Computed values

bare copper(111), reaction [C6H6N]* + HfCp2Me2 → Me* + [C6H6N]Hf(C5H5)2Me (HfCp2Me2 = bis(cyclopentadienyl)dimethylhafnium) at a full inhibitor layer of aniline (bound by aniline → C6H6N* + ½ H2; 5.4 per nm²), less one molecule per cell,, 1.48 nm² supercell by r2SCAN+rVV10 (remark: not checked against measurements; a surface atom is drawn up, over an unknown barrier) -> reaction energy (from the separated reactants to the adsorbed products) 0.56 eV, reaction energy (from the separated reactants to the separated products) 1.76 eV
bare iridium(111), reaction Ru(EtCp)2 → C14H17Ru* + H* (by C-H scission; Ru(EtCp)2 = bis(ethylcyclopentadienyl)ruthenium) at a full inhibitor layer of (dimethylamino)trimethylsilane (bound by SiMe3(NMe2) → SiC5H14N* + ½ H2; 1.9 per nm²), 1.59 nm² supercell by rev-vdW-DF2//r2SCAN+rVV10 (remark: not checked against measurements) -> transition-state energy (relative to the separated reactants) 0.84 eV, activation barrier (from the adsorbed state) 1.59 eV, shift of the transition-state energy by the inhibitor (inhibited less uninhibited surface, each at its best site) 2.38 eV, reaction energy (from the separated reactants to the adsorbed products) 0.13 eV
a-InGaZnO4 with a surface OH coverage of 6.9 per nm², bis(ethylbenzene)molybdenum adsorbed, 1.16 nm² supercell by r2SCAN+rVV10 (remark: not checked against measurements; an electron probably moves on adsorption; one patch of a glass that a learned potential made; the slab has a lower form) -> molecular adsorption energy (negative if bound) -1.35 eV
hydroxylated m-HfO2(-111) (2.3 terminal OH/nm², 2.3 bridging OH/nm²), reaction O-[C3H9Si]* + Ru(EtCp)2 → O-Ru(EtCp)* + [C3H9Si]EtCp (Ru(EtCp)2 = bis(ethylcyclopentadienyl)ruthenium) at a full inhibitor layer of (dimethylamino)trimethylsilane (bound by SiMe3(NMe2) + H* → SiC3H9* + C2H7N; 3.1 per nm²), in-plane cell area 1.31 nm², pressure of the gas 10 Pa by transition-state theory on r2SCAN+rVV10 (remark: not checked against measurements; from a constrained structure, not a true saddle; with estimated vibrations) -> log10 of the reaction probability per collision (250 °C) -56.8
amorphous MoO3 with 4.1 OH/nm² (model of the native oxide on Mo), reaction RuCp2 → C10H9Ru* + H* (by C-H scission, and then H2O leaves to the gas, taking the surface's OH with it; RuCp2 = bis(cyclopentadienyl)ruthenium), 1.46 nm² supercell by optB88-vdW//r2SCAN+rVV10 (remark: not checked against measurements; a structure isn't fully relaxed; one patch of a glass that a learned potential made; the path was followed in a higher electronic state) -> reaction energy (from the separated reactants to the adsorbed products) -1.09 eV, desorption energy of the gaseous product 1.67 eV
Si0.5Ge0.5(100) surface with each dimer's Si bearing OH and its Ge bearing H, on alternate sides of the dimer row, reaction O-H* + MoOCl4 → O-MoOCl3* + HCl, 1.22 nm² supercell by HSE06-D3(BJ)//r2SCAN+rVV10 (remark: r2SCAN+rVV10 missed its lab check on barriers; an electron probably moves on adsorption; its electronic state is in doubt; one random arrangement of the alloy) -> activation barrier (from the adsorbed state) 0.79 eV
bare Ru(0001), reaction Hf(MeCp)2Me2 → C14H19Hf* + H* (by C-H scission; Hf(MeCp)2Me2 = dimethylbis(methylcyclopentadienyl)hafnium), 1.57 nm² cell by r2SCAN+rVV10 (remark: not checked against measurements) -> reaction energy (from the separated reactants to the adsorbed products, with the surface annealed) -3.35 eV
bare tungsten(110), reaction C4H11Si* → C4H9* + H2Si* at a full inhibitor layer of butylsilane (bound by SiH3(nBu) → SiC4H11* + ½ H2; 4.7 per nm²), 1.48 nm² supercell by RPBE//r2SCAN+rVV10 (remark: r2SCAN+rVV10 missed its lab check on layers' densities and losses; the products may lie far above their lowest places) -> reaction energy (to the adsorbed products) 2.06 eV
TiN(100) (clean surface), reaction [C6H6O3P]* + Ru(tmm)(CO)3 → [C6H6O3P]Ru(tmm)(CO)2* + CO (Ru(tmm)(CO)3 = tricarbonyl(trimethylenemethane)ruthenium) at a full inhibitor layer of phenylphosphonic acid (bound by PhPO3H2 → PC6H6O3* + ½ H2; 4.5 per nm²), 1.78 nm² supercell by rev-vdW-DF2//r2SCAN+rVV10 (remark: not checked against measurements; from a constrained structure, not a true saddle; its electronic state is in doubt) -> activation barrier (from the adsorbed state) 5.83 eV
(100)-oriented Si substrate (2×1, every dimer atom bonded to one Cl) relative to an amorphous SiO2 substrate (4.1 OH/nm²), initial uptake of Si3H8 with no inhibitor, precursor partial pressure 10 Pa by transition-state theory on HSE06-D3(BJ)//r2SCAN+rVV10 (no better than guessing on published processes) (remark: r2SCAN+rVV10 missed its lab check on sticking probabilities; first steps on ideal surfaces, not a film's selectivity; one patch of a glass that a learned potential made; the slab has a lower form; this approach missed its lab check on selectivity; uptake on Cl-terminated Si is rough) -> log10 of the uptake rate on Cl-terminated Si over that on SiO2 (400 °C) -3.5, log10 of the uptake rate on Cl-terminated Si over that on SiO2 (500 °C) -3.1, log10 of the uptake rate on Cl-terminated Si over that on SiO2 (600 °C) -2.8
amorphous WO3 with 4.1 OH per nm² (a model of tungsten's native oxide), MoO2Cl2 adsorbed on a full inhibitor layer of 3-hexyne (bound by hexyne + H* → C6H11*; 2.7 per nm²), less one molecule per cell,, 1.46 nm² cell by transition-state theory on HSE06-D3(BJ)//r2SCAN+rVV10 (remark: not checked against measurements; one patch of a glass that a learned potential made; with estimated vibrations) -> Arrhenius activation energy of molecular desorption (400 °C) 0.61 eV, log10 of the rate constant of molecular desorption in s⁻¹ (250 °C) 10.5, log10 of the rate constant of molecular desorption in s⁻¹ (400 °C) 11.8, log10 of the rate constant of molecular desorption in s⁻¹ (550 °C) 12.7
Si(100)-(2×1), with one Cl on each dimer atom, (cyclopentadienyl)tris(dimethylamido)hafnium adsorbed, 1.18 nm² cell, gas at 10 Pa by transition-state theory on r2SCAN+rVV10 (remark: not checked against measurements; an electron probably moves on adsorption) -> log10 of the equilibrium fractional coverage by the intact molecule, ignoring reactions (250 °C) -9.8
bare molybdenum(110), inhibitor layer of 1-hexene (bound by BuCHCH2 → BuCHCH2*), 1.54 nm² supercell by r2SCAN+rVV10 (remark: this method missed its lab check on layers' densities and losses; another form of the layer is likelier) -> saturation coverage (until sites run out or further molecules gain over 0.7 eV less than the first) 3.3 molecules per nm²
a-Al2O3 with a surface OH coverage of 7.2 per nm², reaction O-H* + MoF6 → O-MoF5* + HF at a full inhibitor layer of ethanol (bound by EtOH + OH* → C2H5O* + H2O; 5.4 per nm²), in-plane cell area 1.11 nm², pressure of the gas 10 Pa by transition-state theory on r2SCAN+rVV10 (remark: not checked against measurements; from a constrained structure, not a true saddle; one patch of a glass that a learned potential made; the slab has a lower form; with estimated vibrations) -> log10 of the prefactor of the reaction from the adsorbed state in s⁻¹ (400 °C) 13.8
pristine cubic TaN(100), distorted, tricarbonyl(cycloheptatriene)molybdenum adsorbed, 1.54 nm² supercell by transition-state theory on optB88-vdW//r2SCAN+rVV10 (remark: not checked against measurements; a structure isn't fully relaxed; its electronic state is in doubt; the adsorbed molecule has a nearly broken bond; the ideal slab's distortion is peculiar to this cell) -> Arrhenius activation energy of molecular desorption (250 °C) 3.40 eV, log10 of the rate constant of molecular desorption in s⁻¹ (150 °C) -19.5, log10 of the rate constant of molecular desorption in s⁻¹ (250 °C) -11.8, log10 of the rate constant of molecular desorption in s⁻¹ (350 °C) -6.5, log10 of the rate constant of molecular desorption in s⁻¹ (450 °C) -2.8
β-Si3N4(0001) functionalized with Si-H (6.0 nm⁻²) and NH (6.0 nm⁻²), reaction Si-H* + Ru(dmbd)(CO)3 → Si-Ru(CO)3(dmbd·H)* (Ru(dmbd)(CO)3 = tricarbonyl(2,3-dimethylbutadiene)ruthenium), in-plane cell area 1.50 nm², pressure of the gas 10 Pa by transition-state theory on rev-vdW-DF2//r2SCAN+rVV10 (remark: this method missed its lab check on sticking probabilities; the product can fall back, so it assumes a further step that takes 1 s; with estimated vibrations) -> log10 of the net rate per site in s⁻¹, ignoring competing reactions (150 °C) -23.2, log10 of the net rate per site in s⁻¹, ignoring competing reactions (250 °C) -21.5, log10 of the net rate per site in s⁻¹, ignoring competing reactions (350 °C) -20.2, log10 of the net rate per site in s⁻¹, ignoring competing reactions (450 °C) -19.3
hydroxylated rutile SnO2(110) (4.7 terminal and 4.7 bridging OH per nm²), tetrakis(dimethylamido)hafnium adsorbed on a full inhibitor layer of (dimethylamino)trimethylsilane (bound by SiMe3(NMe2) + H* → SiC3H9* + C2H7N; 2.3 per nm²), 1.29 nm² supercell by transition-state theory on optB88-vdW//r2SCAN+rVV10 (remark: not checked against measurements; sensitive to the slab's thickness; with estimated vibrations) -> log10 of the rate constant of molecular desorption in s⁻¹ (150 °C) 10.4, log10 of the rate constant of molecular desorption in s⁻¹ (250 °C) 12.1
wurtzite CoO(0001) with 5.7 bridging OH per nm² (a model of cobalt's native oxide), tetrakis(dimethylamido)hafnium adsorbed on a full inhibitor layer of 3-hexyne (bound by hexyne + H* → C6H11*; 2.8 per nm²), 1.40 nm² cell by r2SCAN+rVV10 (remark: not checked against measurements) -> molecular adsorption energy (negative if bound) -0.61 eV
OH-functionalized 4H-SiC(0001) with one group on each top-layer Si atom, tetrakis(tert-butoxo)hafnium adsorbed, in-plane cell area 1.80 nm², pressure of the gas 10 Pa by transition-state theory on r2SCAN+rVV10 (remark: not checked against measurements; on the hexagonally stacked one of this polytype's two terraces) -> log10 of the equilibrium fractional coverage by the intact molecule, ignoring reactions (250 °C) -7.9
Cu2O(100) with 5.6 bridging OH per nm² (a model of copper's native oxide), reaction Ru(EtCp)2 → C14H17Ru* + H* (by C-H scission, and then H2O leaves to the gas; Ru(EtCp)2 = bis(ethylcyclopentadienyl)ruthenium) at a full inhibitor layer of 3-hexyne (bound by hexyne + H* → C6H11*; 2.8 per nm²), 1.43 nm² cell by r2SCAN+rVV10 (remark: not checked against measurements) -> reaction energy (from the separated reactants to the adsorbed products) 1.29 eV, reaction energy (from the separated reactants to the separated products) 1.18 eV
methyl-functionalized amorphous SiO2 (model of SiOCH) with 2.8 Si-CH3/nm² and 1.4 OH/nm², reaction O-[C3H9Si]* + Al(iBu)3 → O-Al(iBu)2* + [C3H9Si]iBu (Al(iBu)3 = triisobutylaluminium) at a full inhibitor layer of (dimethylamino)trimethylsilane (bound by SiMe3(NMe2) + H* → SiC3H9* + C2H7N; 0.7 per nm²), in-plane cell area 1.45 nm², pressure of the gas 10 Pa by transition-state theory on rev-vdW-DF2//r2SCAN+rVV10 (remark: not checked against measurements; one patch of a glass that a learned potential made; the slab may have a lower form; with estimated vibrations) -> log10 of the rate constant of the reaction from the adsorbed state in s⁻¹ (250 °C) -6.8
hydroxylated monoclinic ZrO2(-111), with 4.5 bridging OH per nm², carrying the product of O-H* + Mo(NtBu)2(NMe2)2 → O-Mo(NtBu)2(NMe2)* + HNMe2, reaction Mo(NtBu)2(NMe2)* + H2 → MoH(NtBu)2* + HNMe2, 1.33 nm² supercell by ωB97M-V//r2SCAN+rVV10 (remark: not checked against measurements) -> activation barrier (from the adsorbed state) 1.95 eV, transition-state energy (relative to the separated reactants) 1.84 eV, reaction energy (from the separated reactants to the adsorbed products) -0.20 eV, reaction energy (from the separated reactants to the separated products) 0.80 eV, desorption energy of the gaseous product 0.99 eV
bare CoSi2(111), ending in a Si-Co-Si trilayer, reaction Hf(NMe2)4 → C8H23HfN4* + H* (by C-H scission; Hf(NMe2)4 = tetrakis(dimethylamido)hafnium) at a full inhibitor layer of butanethiol (bound by BuSH → C4H9S* + H*; 3.6 per nm²), 1.10 nm² cell, gas at 10 Pa by transition-state theory on r2SCAN+rVV10 (remark: not checked against measurements; from a constrained structure, not a true saddle; with estimated vibrations) -> Arrhenius activation energy of the reaction from the adsorbed state (250 °C) 2.06 eV, log10 of the prefactor of the reaction from the adsorbed state in s⁻¹ (250 °C) 6.5, log10 of the rate constant of the reaction from the adsorbed state in s⁻¹ (250 °C) -13.3, log10 of the reaction probability per collision (250 °C) -25.3
clean (010) surface of orthorhombic NiSi (Pnma, b < a and b < c), bis(cyclopentadienyl)ruthenium adsorbed, 1.13 nm² supercell by optB88-vdW//r2SCAN+rVV10 (remark: not checked against measurements; the adsorbed molecule has a nearly broken bond; the slab has a lower form) -> molecular adsorption energy (negative if bound) -2.01 eV